Simulation summary

- InIr2Nb2 (P4/mbm), (100) slab, film 7.7 angstroms in thickness: DFT (LDA) work function Φ 4.6 eV
- AlNiRuMg (F-43m), (110) slab, film 4.2 angstroms in thickness: r²SCAN+rVV10 work function Φ 4.0 eV
- TiCoNi4Al4 (Cm), (010) surface, 4.1 Å film: HISS work function Φ 4.8 eV
- V2Se (P4/nmm), two-dimensional structure, 1-layer: HSE06+D3(BJ) work function Φ 4.0 eV
- LaAsP (P21/c), (010) slab, film 13.4 angstroms in thickness: DFT (PBEsol) (remark: doubtful) work function Φ 3.5 eV
- TiW2HfO8 (Imm2), (010) slab, film 10.2 angstroms in thickness: BEEF-vdW work function Φ 4.2 eV
- Al6Ni (R-3), (10-11) slab, film 13.8 angstroms in thickness: mTASK work function Φ 3.9 eV
- GaSr2SbP (P21/m), (100) slab, film 20.9 angstroms in thickness: DFT (r2SCAN) (remark: doubtful: the cells may differ in a second way, such as a distortion that only some of them made, so their differences needn't come from the stated change) work function Φ 3.1 eV
- vanadium monoboride (I41/amd), (110) slab, film 5.3 angstroms in thickness: DFT (PBEsol) work function Φ 4.7 eV
- CsMo3Te3, (10-10) film, about 9 Å thick: DFT (LDA) (remark: doubtful) work function Φ 3.0 eV
- ZnAg4Sc5 (P4/mmm), (101) slab, film 13.2 angstroms in thickness: r²SCAN+D3(BJ)-ATM work function Φ 3.5 eV
- RhMoZr6 (I4/mmm), (100) slab, film 4.6 angstroms in thickness: DFT (r2SCAN) work function Φ 3.8 eV
- beta-PbO2 (P42/mnm), (110) surface, 14.1 Å film: optB86b-vdW work function Φ 7.6 eV
- Al2CuNi2 (P3m1), (11-20) slab, film 7.9 angstroms in thickness: vdW-DF2 work function Φ 4.5 eV
- Mg4Pt2Ga3, (100) film, about 14 Å thick (on the ordered crystal's own axes), with Al for the outermost Mg: DFT (PBEsol) work function Φ 4.2 eV
- Zr2MoAu (P4/mmm), (110) surface, 9.6 Å film: HSE03+SOC work function Φ 4.1 eV
- AgScAs2, (101)-oriented slab, ~11 Å thick, indexed on the ordered crystal's axes, outermost Ag replaced by Pd: hybrid DFT (HSE06) work function Φ 3.8 eV
- FeSc4Te (C2/c), (001) slab, film 5.1 angstroms in thickness: DFT (r2SCAN) work function Φ 3.2 eV
- Cu5Ni4Co (C2/m), (100) slab, film 6.2 angstroms in thickness: DFT (r2SCAN) work function Φ 4.5 eV
- SnNb2Hf (P21/m), (100) slab, film 12.7 angstroms in thickness: SOGGA work function Φ 3.8 eV
- CaPtCuGa2 (P4/nmm), (100) surface, 6.4 Å film: SG4 work function Φ 3.8 eV
- ZnZr2C (Cmcm), (001) slab, film 9.1 angstroms in thickness: DFT (PBEsol) work function Φ 3.8 eV
- Ni3PtSc4 (R-3m), (11-20) slab, film 4.5 angstroms in thickness: DFT (r2SCAN) work function Φ 3.3 eV
- TiZrHf2N4 (R-3m), (11-20) slab, film 7.9 angstroms in thickness: optPBE-vdW work function Φ 3.7 eV
- IrMnTaTi, (110)-oriented slab, thickness of about 9 Å, with substitution of the outermost Ir by Co: DFT (r2SCAN) (remark: doubtful) work function Φ 4.3 eV
- InPtY2 (P4/mmm), (110) slab, film 7.5 angstroms in thickness: hybrid DFT (HSE06) work function Φ 3.5 eV
- CuNiSb2 (P-3m1), (10-10) slab, film 7.0 angstroms in thickness: DFT (r2SCAN) work function Φ 4.8 eV
- Pd3Fe (R-3m), (11-20) slab, film 6.8 angstroms in thickness: DFT (LDA) work function Φ 4.7 eV
- AgLa2Sr (P4mm), (110) slab, film 10.6 angstroms in thickness: DFT (PBEsol) work function Φ 2.8 eV
- PbYb (P4/mmm), (110) slab, film 5.0 angstroms in thickness: DFT (PBEsol) work function Φ 3.0 eV
- MnPdCaGe2 (I-4m2), (100) slab, film 4.1 angstroms in thickness: PBEsol+SOC work function Φ 3.5 eV
- Zr4ZnGa (P4/mcc), (101) surface, 6.1 Å film: DFT (PBEsol) work function Φ 3.7 eV